Calculated properties

## Sc$_6$S$_2$Se [C2/m, monoclinic]
PET-MAD-S 1.6 (machine-learned potential) results
heat of formation: -1.23 eV per atom

## ZrTiTe$_3$ [P-1, triclinic], Se$_{Te}$ (4-fold site), on 1 of 18 sublattice sites
AM05 results
remark: doubtful: it includes the strain energy of another functional's geometry
ΔE$_{sub}$: -0.74 eV

## MnPtNi4 [P2/m]
r2SCAN results
compression modulus: 197 GPa

## scheelite-type ScVO$_4$, Re$_{V}$, on 1 of 8 sublattice sites
r2SCAN results
net magnetic moment of the simulation cell (spin only): 2 μ_B
maximum spin magnetic moment on a single atom: 0.862 μ_B

## SnPtO$_4$ [I4$_1$md, tetragonal], (110) surface, 9.3 Å thick film
HISS+SOC results
ionization energy: 8.70 eV

## VW$_2$B$_2$ [P4/mbm, tetragonal], Hf$_{V}$, on 1 of 6 sublattice sites
optB88-vdW results
remark: doubtful: it includes the strain energy of another functional's geometry
ΔE$_{sub}$: 1.23 eV

## Ti$_2$CAs [R-3m, rhombohedral], (11-20) surface, 7.9 Å thick film
r²SCAN+SOC results
work function φ: 4.30 eV

## Sr$_3$Al$_2$Ge$_2$ [Immm, orthorhombic], (010) surface, 7.2 Å thick film
r2SCAN results
work function φ: 3.37 eV

## Rb2LiLuCl6 [Fm-3m]
RS-DDH results
theoretical widest gap in the density of states around E$_F$: 8.384 eV
theoretical energy gap between occupied and unoccupied states: 8.384 eV

## GaAlSb2 [Pmn21], (100) surface, 8.7 Å film
HSEsol+SOC results
electron affinity χ: 3.76 eV

## Ta$_5$WAs$_6$ [Amm2, orthorhombic]
r2SCAN results
heat of formation: -0.43 eV per atom

## UCuSb [P6$_3$/mmc, hexagonal], Zr$_{U}$, on 1 of 12 sublattice sites
PBEsol results
ΔE$_{sub}$: -0.62 eV

## Sr$_2$HfS$_4$ [Pbam, orthorhombic]
r2SCAN results
lattice parameter a: 7.339 angstrom
b lattice parameter: 11.94 angstrom
c-axis length: 3.992 angstrom

## YAgS$_2$ [P2/m, monoclinic], (100) surface, 19.4 Å thick film
r2SCAN results
ionization energy: 5.17 eV

## Ti$_3$CN$_2$ [Cmcm, orthorhombic], (001) surface, 8.5 Å thick film
r²SCAN+rVV10 results
electronic DOS in a window of about ±0.2 eV centered on the Fermi energy: 0.309 states/eV per atom

## In$_2$Sb$_4$O$_8$BrCl [I4/mmm, tetragonal]
r2SCAN results
volume: 15.5 Å3/atom